Calculated properties

r²SCAN run on CaY3Pt4 in Pm finished: average Bader charge of Ca = 1.37 e, average Bader charge of Y = 1.75 e, average Bader charge of Pt = -1.66 e
r²SCAN run on AuCu2Pd in I4/mmm finished: reflectance at 450 nm = 55 %, reflectance at 550 nm = 61 %, reflectance at 633 nm = 65 %, reflectance at 650 nm = 66 %
r²SCAN run on ScGeSe in P4/nmm finished: absorptive part of the interband relative permittivity at 0.5 eV = 19, absorptive part of the interband relative permittivity at 0.75 eV = 16, absorptive part of the interband relative permittivity at 1 eV = 9.8, absorptive part of the interband relative permittivity at 1.25 eV = 7.3, absorptive part of the interband relative permittivity at 1.5 eV = 12, absorptive part of the interband relative permittivity at 2 eV = 8.2
r²SCAN run on Ca4PtAg2 in R-3m finished: average volume per atom = 26.9 Å^3/atom
r2SCAN+rVV10 run on Pb4Li3CsCl12 in Im-3 finished: average volume per atom = 28.4 Å^3/atom
r²SCAN run on ZrTi2Ir3 in P4/mmm finished: modulus of elasticity in shear = 86.2 GPa, modulus of elasticity = 229 GPa, Poisson's ratio = 0.33, density = 13.4 g/cm^3, bulk modulus = 225 GPa, Ranganathan–Ostoja-Starzewski anisotropy index = 0.02
HSE06 run on Sr2Ir2O7 in Imma finished: largest sphere-integrated Ir moment magnitude = 0.88 μB, largest sphere-integrated O moment magnitude = 0.23 μB
r²SCAN run on Ni2YbGe2 in I4/mmm finished: absorptive part of the interband relative permittivity at 0.5 eV = 74, absorptive part of the interband relative permittivity at 0.75 eV = 53, absorptive part of the interband relative permittivity at 1 eV = 29, absorptive part of the interband relative permittivity at 1.25 eV = 16, absorptive part of the interband relative permittivity at 1.5 eV = 11, absorptive part of the interband relative permittivity at 2 eV = 9.1
r²SCAN run on Hf3N in R-3c finished: modulus of elasticity in shear = 87.7 GPa, modulus of elasticity = 223 GPa, Poisson's ratio = 0.27, density = 13.2 g/cm^3, bulk modulus = 160 GPa, Ranganathan–Ostoja-Starzewski anisotropy index = 0.10
HSE06 run on C2H13NO12Se2U in P-1 finished: calculated minimum direct band gap = 4.75 eV, calculated SOC-corrected band gap = 4.49 eV, calculated Eg^dir (with SOC) = 4.49 eV
r²SCAN run on RuSrAs2 in P4/nmm finished: Ru 4d orbital occupancy per atom = 7.6, centre of gravity of the occupied Ru 4d states with respect to the Fermi energy = -2.42 eV, As 4s orbital occupancy per atom = 1.7, centre of gravity of the occupied As 4s states with respect to the Fermi energy = -10.91 eV, As 4p orbital occupancy per atom = 3.7, centre of gravity of the occupied As 4p states with respect to the Fermi energy = -3.08 eV
r²SCAN run on Y2NiGe6 in Cmmm finished: absorptive part of the interband relative permittivity at 0.5 eV = 56, absorptive part of the interband relative permittivity at 0.75 eV = 32, absorptive part of the interband relative permittivity at 1 eV = 25, absorptive part of the interband relative permittivity at 1.25 eV = 28, absorptive part of the interband relative permittivity at 1.5 eV = 27, absorptive part of the interband relative permittivity at 2 eV = 22
r2SCAN+rVV10 run on Hg5TeS4 in P3m1 finished: Hg-5d N(EF) per eV per Hg atom = 0.007, Te-5s N(EF) per eV per Te atom = 0.001, Te-5p N(EF) per eV per Te atom = 0.34, S-3p N(EF) per eV per S atom = 0.017
r²SCAN run on Ga3Ir2Mg in Cmmm, Ir-193 Mossbauer data finished: Ir isomer shift relative to Ir metal = -0.39 mm/s
r2SCAN+U run on WCrCa2O6 in P-1 finished: bulk modulus divided by modulus of rigidity = 2.41, longitudinal speed of sound = 6.92 km/s, shear-wave speed cs = 3.58 km/s, mean sound speed = 4.01 km/s, Debye characteristic temperature = 529 K, minimal lattice thermal conductivity (k_min) = 1.5 W/m-K
r2SCAN+U run on FeLi4SiO6 in C2 finished: electron DOS effective mass = 12 mₑ, NC (300 K) = 1e+21 per cm³, E(next same-spin CB) − E(lowest CB) = 0.04 eV, effective mass of a hole (m*h) = 5.6 mₑ, valence band DOS mass = 8.2 mₑ, hole effective density of states (Nv) at room temperature = 5.8e+20 per cm³
r2SCAN+rVV10 run on Ga2BaTe4 in P4/nbm finished: bulk modulus divided by modulus of rigidity = 1.71, longitudinal speed of sound = 2.93 km/s, shear-wave speed cs = 1.68 km/s, mean sound speed = 1.86 km/s, Debye characteristic temperature = 170 K, minimal lattice thermal conductivity (k_min) = 0.33 W/m-K
r2SCAN+rVV10 run on SnMgTe2 in P3m1 finished: band-gap shift per unit pressure = -26.3 meV/GPa, calculated dE_g/d ln V = 0.94 eV, calculated dE_g^dir/d ln V = 1.48 eV, bulk modulus = 35.7 GPa
r²SCAN run on Ir3RhHf4 in I4/mmm finished: unscreened Drude plasma frequency ħω_p = 4.93 eV, unscreened plasma energy (minimum over polarisation directions) = 4.09 eV, lowest plasmon frequency = 15.80 eV, plasmonic figure of merit −ε′/ε″ at 633 nm = 0.26, solar absorptance of an opaque sample = 40 %, VLT (10 nm film) = 40 %
r²SCAN run on Al3Ag7La2 in P2/m finished: La 5d orbital occupancy per atom = 2.3, centre of gravity of the occupied La 5d states with respect to the Fermi energy = -2.12 eV, La 4f orbital occupancy per atom = 0.1, centre of gravity of the occupied La 4f states with respect to the Fermi energy = -2.16 eV, Ag 4d orbital occupancy per atom = 9.8, centre of gravity of the occupied Ag 4d states with respect to the Fermi energy = -5.24 eV
r²SCAN run on Mn5VTi4 in P4/mmm finished: average volume per atom = 13.7 Å^3/atom
r²SCAN run on Cu2YLa in Amm2 finished: modulus of elasticity in shear = 13.8 GPa, modulus of elasticity = 38.4 GPa, Poisson's ratio = 0.39, density = 6.33 g/cm^3, bulk modulus = 59.2 GPa, Ranganathan–Ostoja-Starzewski anisotropy index = 2.8
r2SCAN+rVV10 run on AuGdSrSe3 in Cmcm finished: magnitude of e²qQ/h at the Gd site = 152 MHz, maximum gadolinium nuclear quadrupole resonance (NQR) frequency = 78.1 MHz
r²SCAN run on Zr3MgP4 in P2/c finished: DOS(EF) = 0.36 per eV per atom